First-principles data

crystal, functional, remark, segregation energy relative to the most stable site in bulk Rh (negative = favourable) [eV]
boron diffusion along the Σ11 (113)[1-10] symmetric tilt grain boundary in face-centered cubic rhodium, r2SCAN, this method missed its lab check, -0.84